DFT results

With RPBE on rescaled r²SCAN geometries, we obtain for migration of the C interstitial in RuO2 in P42/mnm (remark: not checked against measurements; run without spin, though r2SCAN would give the crystal moments; one hop wasn't confirmed by a DFT saddle, so a barrier may be higher) a diffusion barrier along [001] without ZPE correction of 0.86 eV and a diffusion barrier along [001] with r2SCAN zero-point correction of 0.83 eV.